Simulation summary

r²SCAN run on cubic gallium monophosphide, zinc at an interstitial site, charge +2 finished: distance from Zn to P (the 4 nearest P) = 2.40 Å, stretching force constant between Zn and P (the 4 nearest P) = 3.6 eV/Å², distance from Zn to Ga (the 6 nearest Ga) = 2.85 Å, stretching force constant between Zn and Ga (the 6 nearest Ga) = 1.8 eV/Å²
HSE06 run on B3 aluminum monophosphide, zinc atom occupying an aluminum lattice site, charge -1 finished: distance from Zn to P (the 4 nearest P) = 2.38 Å, stretching force constant between Zn and P (the 4 nearest P) = 4.5 eV/Å²